Computed values

Tl2SnF6 (Fm-3m) | GGA-PBEsol | modulus of rigidity (Hill average): 5.87 GPa | E_VRH: 16.08 GPa | C11: 28.67 GPa | C12: 16.47 GPa | C44: 5.72 GPa
CsY2TlS4 (P-6m2) | r²SCAN | directionally averaged hole effective mass (harmonic mean): 0.834 mₑ
ordered LaZnAl0.75In0.25 (Pm, No. 6), ε_[100] = -0.75%, uniaxial | r²SCAN | longest In bond length in the first coordination shell: 3.489 angstrom | mean ε_trans: 0.214 %
ordered GeS0.25Se0.5Te0.25 (P4mm, No. 99) | r²SCAN | V/N: 23 Å3/atom
Se1 Te1 Zr1 (P21/m, No. 11), under an applied pressure of 8 GPa | HSE06+D3(BJ) | computed bandgap: 0.0 eV
Mg4 O8 Sn1 Ti1 (P-1, No. 2), biaxially strained by -0.5% in the (001) plane | r²SCAN | m_e*: 1.19 mₑ
soda ash (Na2CO3) (P63/mmc, No. 194), biaxially strained by -1.5% in the (0001) plane | GLLB-SC | computed bandgap: 7.6 eV
Au1 Cu1 In2 Ni2 (P3m1, No. 156) | MACE-MPA-0 (machine-learned potential) | V/N: 16 Å3/atom
C26H17I2NO4 (P-1) | LDA (remark: doubtful: it includes the strain energy of another functional's geometry) | ΔH_f: -0.2 eV atom⁻¹
TiW3C2N2 (P3m1) | GGA-PBEsol | V/N: 10 Å3/atom
Lu2 Pd6 Sc3 Y1 (Immm, No. 71), ε_[001] = -1%, uniaxial | HSE | computed bandgap: 0.0 eV
Hf4 Mo3 (R-3m, No. 166) | r²SCAN | N(E) within ~0.2 eV of E_F: 1.148 states/eV per atom | modulus of rigidity (Hill average): 32.63 GPa | E_VRH: 91.03 GPa | C11: 206.7 GPa | C12: 166.0 GPa | C13: 109.4 GPa
Fe1 Si2 V2 (P4/mbm, No. 127) | GGA-PBEsol | ΔH_f: -0.5 eV atom⁻¹
As2 In3 N1 (P3m1, No. 156), under an applied pressure of 3 GPa | r²SCAN | cell parameter a: 3.993 angstrom | length of lattice vector c: 19.95 angstrom | volumetric mass density: 6.129 g/cc | nearest-neighbor distance averaged over all atoms: 2.381 angstrom | smallest first-neighbour distance of indium: 2.147 angstrom | longest In bond length in the first coordination shell: 2.611 angstrom
CuSiO3 (Pmma), -1.6% biaxial strain in the (001) plane | PBEsol+D3(BJ) (remark: not the ground state) | maximum local spin moment: 0.628 μ_B
Ca1 F6 Sn1 (Fm-3m, No. 225) | HSE | computed bandgap: 8.0 eV
Ta4Fe5Ge (P4/mmm) | PBEsol+DMFT | maximum PM-phase persistent d-shell moment: 0.955 μ_B | maximum instantaneous local moment of a d shell: 1.898 μ_B | mass enhancement m*/m: 2.320
cesium manganese trichloride (CsMnCl3) (Pm-3m, No. 221), biaxially strained by -3% in the (001) plane | r²SCAN | maximum local spin moment: 4.321 μ_B
S8 Ta1 W1 Zr2 (P3m1, No. 156) | r2SCAN+D3(BJ) | cell parameter a: 3.394 angstrom | length of lattice vector c: 24.67 angstrom | volumetric mass density: 5.423 g/cc | nearest-neighbor distance averaged over all atoms: 2.503 angstrom
O4 Rb3 Rh1 (I4/mmm, No. 139), ε_[100] = -1%, uniaxial | HSE | net spin moment: 0.2 μB/atom
Ba2 In1 P1 Sn1 (P21/m, No. 11), at the lattice parameters of Ba2GaSnP | MS0 | N(E) within ~0.2 eV of E_F: 0.149 states/eV per atom
Co1 Ga8 La2 (P4/mmm, No. 123), ε_[100] = +2%, uniaxial | r²SCAN | N(E) within ~0.4 eV of E_F: 0.389 states/eV per atom | total energy per atom referenced to zero strain: 3.318 meV atom⁻¹ | axial stress under uniaxial loading (tensile positive): 2.636 GPa
ordered Ir2Mg0.5Zn0.5Hf (I4/mmm, No. 139) | LDA | N(E) within ~0.2 eV of E_F: 0.161 states/eV per atom
ordered Ga0.375Al0.625P0.125As0.875 (Pm, No. 6) | HSE | computed minimum direct band gap: 1.949 eV